First-principles data

With r²SCAN, we obtain for monoclinic VTiN (#14) a σ_abs/V for a small spherical nanoparticle in water at λ = 400–700 nm of 12 μm²/μm³ and a σ_abs/V for a small spherical nanoparticle in water at λ = 700–1350 nm of 4.4 μm²/μm³.
With r²SCAN, we obtain for Hf2PdPt9 (P4/mmm) a σ_abs/V for a small spherical nanoparticle in water at λ = 400–700 nm of 12 μm²/μm³ and a σ_abs/V for a small spherical nanoparticle in water at λ = 700–1350 nm of 4.2 μm²/μm³.
Calculations on hexagonal Ga2SrBaSi2 (#194) with r²SCAN yield a σ_abs/V for a small spherical nanoparticle in water at λ = 400–700 nm of 12 μm²/μm³ and a σ_abs/V for a small spherical nanoparticle in water at λ = 700–1350 nm of 9.5 μm²/μm³.
Calculations on hexagonal Mo4Zr9Si (#194) with r²SCAN yield a σ_abs/V for a small spherical nanoparticle in water at λ = 400–700 nm of 11 μm²/μm³ and a σ_abs/V for a small spherical nanoparticle in water at λ = 700–1350 nm of 3.6 μm²/μm³.
With r²SCAN, we obtain for tetragonal SnInAu6 (#139) a σ_abs/V for a small spherical nanoparticle in water at λ = 400–700 nm of 17 μm²/μm³ and a σ_abs/V for a small spherical nanoparticle in water at λ = 700–1350 nm of 3.3 μm²/μm³.
With r2SCAN+rVV10, we obtain for orthorhombic TmTe3 (#63) a σ_abs/V for a small spherical nanoparticle in water at λ = 400–700 nm of 23 μm²/μm³ and a σ_abs/V for a small spherical nanoparticle in water at λ = 700–1350 nm of 1.9 μm²/μm³.
Calculations on cubic Al2Mg3 (#213) with r²SCAN yield a σ_abs/V for a small spherical nanoparticle in water at λ = 400–700 nm of 5.5 μm²/μm³ and a σ_abs/V for a small spherical nanoparticle in water at λ = 700–1350 nm of 1.6 μm²/μm³.
With r²SCAN, we obtain for orthorhombic Ni4La3Si4 (#71) a σ_abs/V for a small spherical nanoparticle in water at λ = 400–700 nm of 19 μm²/μm³ and a σ_abs/V for a small spherical nanoparticle in water at λ = 700–1350 nm of 7.6 μm²/μm³.
Calculations on tetragonal Sn2GaCa (#139) with r²SCAN yield a σ_abs/V for a small spherical nanoparticle in water at λ = 400–700 nm of 9.3 μm²/μm³ and a σ_abs/V for a small spherical nanoparticle in water at λ = 700–1350 nm of 3.6 μm²/μm³.
With r2SCAN+rVV10, we obtain for trigonal AuYSb (#156) a σ_abs/V for a small spherical nanoparticle in water at λ = 400–700 nm of 14 μm²/μm³ and a σ_abs/V for a small spherical nanoparticle in water at λ = 700–1350 nm of 6.4 μm²/μm³.
With r²SCAN, we obtain for tetragonal CuCo2Zr (#123) a σ_abs/V for a small spherical nanoparticle in water at λ = 400–700 nm of 8.0 μm²/μm³ and a σ_abs/V for a small spherical nanoparticle in water at λ = 700–1350 nm of 2.7 μm²/μm³.
Calculations on rhombohedral InNi5Eu (#166) with r²SCAN yield a σ_abs/V for a small spherical nanoparticle in water at λ = 400–700 nm of 19 μm²/μm³ and a σ_abs/V for a small spherical nanoparticle in water at λ = 700–1350 nm of 4.3 μm²/μm³.
Calculations on TiPd4Sn (C2/m) with r²SCAN yield a σ_abs/V for a small spherical nanoparticle in water at λ = 400–700 nm of 10 μm²/μm³ and a σ_abs/V for a small spherical nanoparticle in water at λ = 700–1350 nm of 4.7 μm²/μm³.
With r2SCAN+rVV10, we obtain for LaPdBi (P63/mmc) a σ_abs/V for a small spherical nanoparticle in water at λ = 400–700 nm of 13 μm²/μm³ and a σ_abs/V for a small spherical nanoparticle in water at λ = 700–1350 nm of 3.0 μm²/μm³.
With r²SCAN, we obtain for cubic ZnRh2Mg (#225) a σ_abs/V for a small spherical nanoparticle in water at λ = 400–700 nm of 23 μm²/μm³ and a σ_abs/V for a small spherical nanoparticle in water at λ = 700–1350 nm of 5.6 μm²/μm³.
Calculations on monoclinic SnGaPt2 (#11) with r²SCAN yield a σ_abs/V for a small spherical nanoparticle in water at λ = 400–700 nm of 17 μm²/μm³ and a σ_abs/V for a small spherical nanoparticle in water at λ = 700–1350 nm of 7.1 μm²/μm³.
With r²SCAN, we obtain for hexagonal RhYGe (#189) a σ_abs/V for a small spherical nanoparticle in water at λ = 400–700 nm of 17 μm²/μm³ and a σ_abs/V for a small spherical nanoparticle in water at λ = 700–1350 nm of 6.2 μm²/μm³.
Calculations on monoclinic AuCaSi (#12) with r²SCAN yield a σ_abs/V for a small spherical nanoparticle in water at λ = 400–700 nm of 17 μm²/μm³ and a σ_abs/V for a small spherical nanoparticle in water at λ = 700–1350 nm of 6.1 μm²/μm³.
Calculations on trigonal Bi2ZnMgBa (#156) with r2SCAN+rVV10 yield a σ_abs/V for a small spherical nanoparticle in water at λ = 400–700 nm of 8.4 μm²/μm³ and a σ_abs/V for a small spherical nanoparticle in water at λ = 700–1350 nm of 1.5 μm²/μm³.
Calculations on orthorhombic RhOsLaB2 (#22) with r²SCAN yield a σ_abs/V for a small spherical nanoparticle in water at λ = 400–700 nm of 12 μm²/μm³ and a σ_abs/V for a small spherical nanoparticle in water at λ = 700–1350 nm of 5.3 μm²/μm³.
With r²SCAN, we obtain for cubic Zn3V3N (#227) a σ_abs/V for a small spherical nanoparticle in water at λ = 400–700 nm of 12 μm²/μm³ and a σ_abs/V for a small spherical nanoparticle in water at λ = 700–1350 nm of 4.8 μm²/μm³.
With r²SCAN, we obtain for hexagonal WTi5 (#189) a σ_abs/V for a small spherical nanoparticle in water at λ = 400–700 nm of 12 μm²/μm³ and a σ_abs/V for a small spherical nanoparticle in water at λ = 700–1350 nm of 3.5 μm²/μm³.
Calculations on orthorhombic Sn2AsP (#38) with r²SCAN yield a σ_abs/V for a small spherical nanoparticle in water at λ = 400–700 nm of 7.6 μm²/μm³ and a σ_abs/V for a small spherical nanoparticle in water at λ = 700–1350 nm of 4.9 μm²/μm³.
With r²SCAN, we obtain for rhombohedral AgCu2Ba (#166) a σ_abs/V for a small spherical nanoparticle in water at λ = 400–700 nm of 26 μm²/μm³ and a σ_abs/V for a small spherical nanoparticle in water at λ = 700–1350 nm of 6.6 μm²/μm³.
With r²SCAN, we obtain for tetragonal Au2YSr (#123) a σ_abs/V for a small spherical nanoparticle in water at λ = 400–700 nm of 30 μm²/μm³ and a σ_abs/V for a small spherical nanoparticle in water at λ = 700–1350 nm of 7.6 μm²/μm³.
Calculations on RhCu2Zn3 (Cmmm) with r²SCAN yield a σ_abs/V for a small spherical nanoparticle in water at λ = 400–700 nm of 23 μm²/μm³ and a σ_abs/V for a small spherical nanoparticle in water at λ = 700–1350 nm of 3.8 μm²/μm³.
Calculations on Sc2Pt4GaSi (Amm2) with r²SCAN yield a σ_abs/V for a small spherical nanoparticle in water at λ = 400–700 nm of 12 μm²/μm³ and a σ_abs/V for a small spherical nanoparticle in water at λ = 700–1350 nm of 5.0 μm²/μm³.
With r²SCAN, we obtain for Sc2OsGa (P4/mmm) a σ_abs/V for a small spherical nanoparticle in water at λ = 400–700 nm of 11 μm²/μm³ and a σ_abs/V for a small spherical nanoparticle in water at λ = 700–1350 nm of 4.9 μm²/μm³.
Calculations on ThRuHg (Cmcm) with r²SCAN yield a σ_abs/V for a small spherical nanoparticle in water at λ = 400–700 nm of 12 μm²/μm³ and a σ_abs/V for a small spherical nanoparticle in water at λ = 700–1350 nm of 4.0 μm²/μm³.
With r²SCAN, we obtain for trigonal AlGaNi4Hf2 (#164) a σ_abs/V for a small spherical nanoparticle in water at λ = 400–700 nm of 14 μm²/μm³ and a σ_abs/V for a small spherical nanoparticle in water at λ = 700–1350 nm of 7.3 μm²/μm³.
Calculations on tetragonal RuFe2Mn (#139) with r²SCAN yield a σ_abs/V for a small spherical nanoparticle in water at λ = 400–700 nm of 8.1 μm²/μm³ and a σ_abs/V for a small spherical nanoparticle in water at λ = 700–1350 nm of 4.3 μm²/μm³.
Calculations on tetragonal Sn3SbTe4 (#139) with r2SCAN+rVV10 yield a σ_abs/V for a small spherical nanoparticle in water at λ = 400–700 nm of 8.8 μm²/μm³ and a σ_abs/V for a small spherical nanoparticle in water at λ = 700–1350 nm of 2.4 μm²/μm³.